Within r2SCAN+U, Tl6PuBr8 (P-31m) is found to have a Br 4p electron count per atom (filled states) of 5.3 and a VBM-referenced center of mass of the occupied Br 4p partial DOS of -4.37 eV. Within HSE06, Sr8As5I (I-4) is found to have a calculated minimum direct band gap of 2.13 eV, a calculated E_gap with SO coupling of 2.04 eV and a calculated direct band gap with SOC of 2.04 eV. Within r2SCAN, intermetallic ZrNi6Sn (P4/mmm) is found to have a spectral width of the hyperbolic regime of 0.00 eV and a ⟨ε2^inter⟩ (800–2500 nm) of 49. Au2GeTe (R-3m) was studied in r2SCAN, where its N_5d(EF) of Au in states/(eV·Au atom) equals 0.14, its N_4s(EF) of Ge in states/(eV·Ge atom) equals 0.071, its N_4p(EF) of Ge in states/(eV·Ge atom) equals 0.51, its N_5s(EF) of Te in states/(eV·Te atom) equals 0.023 and its N_5p(EF) of Te in states/(eV·Te atom) equals 0.72.